wurtzite AlN with Y on 16.7% of the cation sites, (0001) film at 0% biaxial strain, one quasi-random Al40Y8N48 cell, uniform polarization reversal through the layered hexagonal structure
functional: LDA
P_s along c (ΔP/2): 120.7 μC/cm²

a free-standing (001) film of 6 cation layers cut from polar orthorhombic (Pca21) HfO2, polar axis c, with 1 NH3 taken up on each face per 26 Å² cell, faces named by its polarization as cut
functional: r2SCAN on r2SCAN+rVV10 geometries
remark: not checked against measurements; the film left that phase as it relaxed, and what it became depends on the search
surface excess energy per unit area relative to the parent crystal and gaseous NH3 at 0 K, averaged over both sides: 0.991 J m⁻²
ΔE vs. bulk m-phase (P21/c) and free NH3 at 0 K: 331.7 meV per cation

In/Cl co-substituted TiO2 (α-PbO2 type, 8 f.u., 2 In replacing Ti and 2 Cl replacing O), stress-free P-1 cell, most stable atomic arrangement found
functional: r2SCAN+rVV10
remark: not checked against measurements; the α-PbO2-type cell is partly reconstructed; the α-PbO2-type cell's phonons weren't tested
avg. bond distance for Ti: 1.898 Å
effective number of nearest neighbors around Ti: 4.6
avg. bond distance for In: 2.156 Å
effective number of nearest neighbors around In: 4.7

S + Br system (two neutral atoms in free space), lowest electronic state found, relative to the separated-atom limit
functional: scalar-relativistic PBE0
remark: not checked against measurements
two-body interaction energy at 1.1 Å separation: 68.83 eV
two-body interaction energy at 1.2 Å separation: 43.61 eV
two-body interaction energy at 1.3 Å separation: 26.64 eV
two-body interaction energy at 1.4 Å separation: 15.45 eV
two-body interaction energy at 1.5 Å separation: 8.180 eV
two-body interaction energy at 1.6 Å separation: 3.541 eV

tetragonal (P42/nmc) HfO2 with Dy on 12.5% of the cation sites and compensating vacancies on 3.12% of the O sites, stress-free, one quasi-random Hf28Dy4O62 cell
functional: LDA
remark: not checked against measurements; the tetragonal cell is distorted, and is tetragonal only on average; the cell is held, and may deform if free
mean optical dielectric constant: 5.08

amorphous In-Ga-Zn-O (In:Ga:Zn = 2:1:3), O atom (bonded to 2 In, 1 Ga and 1 Zn; 2.99 Å from the defect) at an O vacancy holding one H (charge +1; as H on metal; the missing O was bonded to 1 In, 2 Ga and 1 Zn; nearest metals Ga at 1.8 Å, Zn at 2.0 Å, Ga at 2.3 Å, In at 2.6 Å and In at 3.3 Å)
functional: LAK on r2SCAN geometries
remark: such values missed their lab check; a learned potential made the glass
¹⁷O quadrupolar coupling constant C_Q: 2.34 MHz

polar Pca2₁ phase of ZrO2 with 12.5 cat.% Y and compensating vacancies on 3.12% of O sites, (111) film, 0% biaxial strain, Zr28Y4O62 SQS cell, single domain, axis 1 = long axis, axis 3 ∥ P (fluorite reference)
functional: PBEsol
remark: not checked against measurements; a more distorted form of the stress-free polar phase is lower
effective piezoelectric coefficient d33,f of a clamped film along the film normal: -0.42 pm/V

the gas-phase dissociation Mn(OH)2⁻ → Mn(OH)⁻ + OH
functional: ωB97M-V//ωB97X-D3(BJ)
remark: not checked against measurements
energy change on dissociation at 0 K: 4.15 eV

trimolybdenum silicide (Mo3Si) (space group Pm-3n), off-center substitutional O at the Mo site
functional: PBEsol
remark: not checked against measurements
defect formation energy relative to the lowest-energy O site at the Mo-rich limit where a native defect becomes spontaneous: 0.89 eV
defect formation energy relative to the lowest-energy O site at the Si-rich limit where a native defect becomes spontaneous: 0.00 eV
relative formation energy of O (most stable site = 0) at chemical potentials midway between the two limits: 0.07 eV

Cl + Cu system (two neutral atoms in free space), lowest electronic state found, relative to the separated-atom limit
functional: scalar-relativistic CCSD(T)
remark: not checked against measurements
two-body interaction energy at 0.5 Å separation: 948.0 eV
two-body interaction energy at 0.6 Å separation: 521.7 eV
two-body interaction energy at 0.7 Å separation: 284.4 eV
two-body interaction energy at 0.8 Å separation: 162.0 eV
two-body interaction energy at 0.9 Å separation: 96.77 eV
two-body interaction energy at 1 Å separation: 59.74 eV

monoclinic (P21/c) Hf0.5Zr0.5O2 with La on 6.25% of the cation sites and compensating vacancies on 1.56% of the O sites, stress-free, one quasi-random Hf15Zr15La2O63 cell
functional: HSE06
remark: not checked against measurements
shortest pseudocubic lattice parameter: 5.164 Å
middle pseudocubic lattice parameter: 5.228 Å
longest cell edge in the pseudocubic setting: 5.334 Å

SiBr4/TiSi2(021) adsorption system (C49 phase, Si outermost layer, axes ordered a < c < b)
functional: rev-vdW-DF2
d_max(Br-Si) within the adsorbate: 2.22 Å